Simulation summary

Within r2SCAN, the BiGd₂O₂ (102) surface in I4/mmm is found to have a workfunction of 3.62 eV.
Measurements on ZrN (Fm-3m) find a work function of 3.9 eV. the B1 zirconium nitride (100) surface was studied in r2SCAN+rVV10, where its workfunction equals 2.19 eV.
the PbTe₂ (112) surface in I4/mcm was studied in r2SCAN+rVV10, where its workfunction equals 4.33 eV.
The (130) surface of Sr3Bi2O in Cmcm was studied in r2SCAN+rVV10, where its workfunction equals 3.80 eV.
the Co₃Fe₂Si (112̄0) surface in P3̄m1 was studied in r2SCAN, where its workfunction equals 4.87 eV.
Within PBEsol, the Hf₄HgRh (001) surface in P4/mmm is found to have a workfunction of 4.13 eV.
The (001) surface of ScZr4Te8 in C2/m was studied in r2SCAN, where its workfunction equals 3.54 eV.
Within r2SCAN, the AlNiTa₄ (332) surface in P4/mcc (spin-restricted) is found to have a workfunction of 4.37 eV.